* Cd5ZnS3Se3 in P3m1: PET-OMat-S (machine-learned potential) arithmetic mean of the Voigt and Reuss shear moduli 16.57 GPa, Young's modulus E in the Hill approximation 44.74 GPa, C11 69.82 GPa, C12 39.50 GPa, C13 35.44 GPa, C33 87.57 GPa
* SnZnO3 in R-3, using the ZnGeO3 cell parameters: MACE-MPA-0 (machine-learned potential) arithmetic mean of the Voigt and Reuss shear moduli 61.07 GPa, Young's modulus E in the Hill approximation 171.4 GPa, C11 407.6 GPa, C12 288.0 GPa, C13 238.1 GPa, C33 350.1 GPa
* Ni4RhRuMg2C2 in I4/mmm: PET-OMat-S (machine-learned potential) arithmetic mean of the Voigt and Reuss shear moduli 85.29 GPa, Young's modulus E in the Hill approximation 221.4 GPa, C11 264.1 GPa, C12 150.2 GPa, C13 100.6 GPa, C33 426.9 GPa
* Cd2Mg2S3Te in P3m1: MACE-MPA-0 (machine-learned potential) arithmetic mean of the Voigt and Reuss shear moduli 14.37 GPa, Young's modulus E in the Hill approximation 38.97 GPa, C11 62.04 GPa, C12 36.69 GPa, C13 32.10 GPa, C33 80.42 GPa
* ordered Si0.5Ge0.5 in P6_3/mmc: MACE-MPA-0 (machine-learned potential) arithmetic mean of the Voigt and Reuss shear moduli 21.51 GPa, Young's modulus E in the Hill approximation 59.01 GPa, total energy with respect to the P-6m2 structure 339.3 meV atom⁻¹, polycrystalline Poisson's ratio ν (Hill average) 0.372, longitudinal wave velocity of the polycrystalline aggregate 4.810 km s⁻¹, polycrystalline transverse sound velocity 2.174 km s⁻¹
* TaNbMoP3 in Amm2: PET-OMat-S (machine-learned potential) arithmetic mean of the Voigt and Reuss shear moduli 122.5 GPa, Young's modulus E in the Hill approximation 303.9 GPa, polycrystalline Poisson's ratio ν (Hill average) 0.241, longitudinal wave velocity of the polycrystalline aggregate 6.596 km s⁻¹, polycrystalline transverse sound velocity 3.854 km s⁻¹, Debye temperature from elastic constants 510.0 K
* LaMnPS in P4/nmm: MACE-MPA-0 (machine-learned potential) (remark: doubtful: it relaxed to a cell whose proportions differ from the given one's by over 8%) arithmetic mean of the Voigt and Reuss shear moduli 27.82 GPa, Young's modulus E in the Hill approximation 74.42 GPa, C11 113.3 GPa, C12 33.85 GPa, C13 69.89 GPa, C33 139.9 GPa
* Al2GaGdO6 in R3: MACE-MPA-0+D3(BJ) (machine-learned potential) arithmetic mean of the Voigt and Reuss shear moduli 84.24 GPa, Young's modulus E in the Hill approximation 219.4 GPa, C11 341.3 GPa, C12 163.1 GPa, C13 100.9 GPa, C33 274.5 GPa